3C-SiC [F-43m], Ga on Si's site, charge -1 by HSE06 (partly with r²SCAN force constants) + T-matrix (remark: not checked against measurements; the defect's scattering is probably a little low; a charged defect's resonance can depend on the cell's size) => lowest resonant phonon-scattering frequency (sharp or broad, from the scattering phase shifts) 6.2 THz
cubic diamond (C), iron in an interstitial position (Fe_{i}), q = +2 by r²SCAN + T-matrix (remark: not checked against measurements) => lowest resonant phonon-scattering frequency (sharp or broad, from the scattering phase shifts) 6.2 THz
wurtzite AlN [P63mc], tungsten on the aluminum site (WAl), net charge: +2, unpaired electrons: 1 by r²SCAN + T-matrix (remark: not checked against measurements; the defect's scattering is probably a little low; a charged defect's resonance can depend on the cell's size; leaves out scattering by the defect's spin or reorientation; the force constants are rough) => lowest resonant phonon-scattering frequency (sharp or broad, from the scattering phase shifts) 2.6 THz